Calculated properties

According to r²SCAN, GdGaH (space group Cmcm) has an E_f of -0.7 eV per atom.

At the r²SCAN+rVV10 level, Cl6 Ra2 Sr1 (space group Immm) shows an E_f of -2.9 eV per atom.